Calculated properties

tetragonal Hf4Ni3P8 in P-4m2 was studied in DFT-r2SCAN, where its electrons per atom (filled shells, Hf 5d) equals 3.2, its band centre from the Fermi level (filled shells, Hf 5d) equals -3.89 eV, its electrons per atom (filled shells, Ni 3d) equals 8.9, its band centre from the Fermi level (filled shells, Ni 3d) equals -2.50 eV, its electrons per atom (filled shells, P 3p) equals 3.6 and its band centre from the Fermi level (filled shells, P 3p) equals -4.65 eV.
trigonal BaCd2SbAs in P3m1 was studied in r2SCAN+rVV10, where its electrons per atom (filled shells, Sb 5p) equals 4.7, its band centre from the Fermi level (filled shells, Sb 5p) equals -2.22 eV, its electrons per atom (filled shells, As 4s) equals 1.8, its band centre from the Fermi level (filled shells, As 4s) equals -10.67 eV, its electrons per atom (filled shells, As 4p) equals 4.7 and its band centre from the Fermi level (filled shells, As 4p) equals -2.47 eV.
Within DFT-r2SCAN, tetragonal MnPt6In in P4/mmm is found to have an electrons per atom (filled shells, In 5p) of 2.1 and a band centre from the Fermi level (filled shells, In 5p) of -4.79 eV.
Ba4YFe3O12 in P-1 was studied in r2SCAN+U, where its electrons per atom (filled shells, Ba 5p) equals 5.9, its band centre from the valence band top (filled shells, Ba 5p) equals -11.36 eV, its electrons per atom (filled shells, Y 4d) equals 1.4, its band centre from the valence band top (filled shells, Y 4d) equals -3.18 eV, its electrons per atom (filled shells, Fe 3d) equals 5.7 and its band centre from the valence band top (filled shells, Fe 3d) equals -5.75 eV.
trigonal Fr3K(TeO3)2 in P-3m1 was studied in r2SCAN+rVV10, where its electrons per atom (filled shells, O 2p) equals 5.1 and its band centre from the valence band top (filled shells, O 2p) equals -1.50 eV.
monoclinic Ba7CuFe6F34 in C2/m was studied in r2SCAN+U, where its electrons per atom (filled shells, Ba 5p) equals 6.0, its band centre from the valence band top (filled shells, Ba 5p) equals -9.45 eV, its electrons per atom (filled shells, Cu 3d) equals 9.1, its band centre from the valence band top (filled shells, Cu 3d) equals -2.55 eV, its electrons per atom (filled shells, Fe 3d) equals 5.5 and its band centre from the valence band top (filled shells, Fe 3d) equals -5.44 eV.
Within r2SCAN+U, rhombohedral Ba4CaMn2MoO12 in R3m is found to have an electrons per atom (filled shells, Ba 5p) of 5.9, a band centre from the valence band top (filled shells, Ba 5p) of -11.00 eV, an electrons per atom (filled shells, Mn 3d) of 4.8, a band centre from the valence band top (filled shells, Mn 3d) of -3.45 eV, an electrons per atom (filled shells, Mo 4d) of 3.3 and a band centre from the valence band top (filled shells, Mo 4d) of -4.97 eV.
monoclinic K4LaNp3O12 in C2/m was studied in r2SCAN+U, where its electrons per atom (filled shells, Np 6d) equals 1.6, its band centre from the valence band top (filled shells, Np 6d) equals -3.78 eV, its electrons per atom (filled shells, Np 5f) equals 3.6, its band centre from the valence band top (filled shells, Np 5f) equals -1.99 eV, its electrons per atom (filled shells, O 2p) equals 4.6 and its band centre from the valence band top (filled shells, O 2p) equals -2.78 eV.
cubic Mo3Mn in Pm-3n was studied in DFT-r2SCAN, where its electrons per atom (filled shells, Mo 4d) equals 5.3, its band centre from the Fermi level (filled shells, Mo 4d) equals -2.54 eV, its electrons per atom (filled shells, Mn 3d) equals 5.6 and its band centre from the Fermi level (filled shells, Mn 3d) equals -2.48 eV.
Within DFT-r2SCAN, hexagonal Ti4InC2S in P-6m2 is found to have an electrons per atom (filled shells, Ti 3d) of 2.8, a band centre from the Fermi level (filled shells, Ti 3d) of -2.66 eV, an electrons per atom (filled shells, In 5s) of 1.2, a band centre from the Fermi level (filled shells, In 5s) of -5.41 eV, an electrons per atom (filled shells, In 5p) of 2.3 and a band centre from the Fermi level (filled shells, In 5p) of -2.75 eV.
Within DFT-r2SCAN, orthorhombic Mg5Ga6 in Cmmm is found to have an electrons per atom (filled shells, Ga 4s) of 1.3, a band centre from the Fermi level (filled shells, Ga 4s) of -6.69 eV, an electrons per atom (filled shells, Ga 4p) of 2.9 and a band centre from the Fermi level (filled shells, Ga 4p) of -3.01 eV.
Nd2CuScS5 in Cmc21 was studied in DFT-r2SCAN, where its electrons per atom (filled shells, Nd 5d) equals 1.8, its electrons per atom (filled shells, Cu 3d) equals 9.7, its band centre from the valence band top (filled shells, Cu 3d) equals -2.15 eV, its electrons per atom (filled shells, Sc 3d) equals 1.7, its electrons per atom (filled shells, S 3p) equals 4.8 and its band centre from the valence band top (filled shells, S 3p) equals -3.45 eV.
Hf6CrSi2 in P-62m was studied in DFT-r2SCAN, where its electrons per atom (filled shells, Hf 5d) equals 3.0, its band centre from the Fermi level (filled shells, Hf 5d) equals -1.84 eV, its electrons per atom (filled shells, Cr 3d) equals 5.1, its band centre from the Fermi level (filled shells, Cr 3d) equals -1.96 eV, its electrons per atom (filled shells, Si 3p) equals 3.1 and its band centre from the Fermi level (filled shells, Si 3p) equals -2.85 eV.
orthorhombic mercury(II) metavanadate (HgV2O6) in Pbca was studied in DFT-r2SCAN, where its electrons per atom (filled shells, Hg 5d) equals 9.7, its band centre from the valence band top (filled shells, Hg 5d) equals -4.84 eV, its electrons per atom (filled shells, V 3d) equals 2.9, its band centre from the valence band top (filled shells, V 3d) equals -3.40 eV, its electrons per atom (filled shells, O 2p) equals 4.8 and its band centre from the valence band top (filled shells, O 2p) equals -2.58 eV.
tetragonal MgHfZr2N in P4/mmm was studied in DFT-r2SCAN, where its electrons per atom (filled shells, Hf 5d) equals 3.0, its band centre from the Fermi level (filled shells, Hf 5d) equals -2.06 eV, its electrons per atom (filled shells, Zr 4d) equals 3.1, its band centre from the Fermi level (filled shells, Zr 4d) equals -1.90 eV, its electrons per atom (filled shells, N 2p) equals 4.1 and its band centre from the Fermi level (filled shells, N 2p) equals -5.12 eV.
rhombohedral Cs4LaCe3Se8 in R-3m was studied in r2SCAN+rVV10, where its electrons per atom (filled shells, Ce 4f) equals 1.2, its band centre from the valence band top (filled shells, Ce 4f) equals -0.24 eV, its electrons per atom (filled shells, Se 4p) equals 4.8 and its band centre from the valence band top (filled shells, Se 4p) equals -2.55 eV.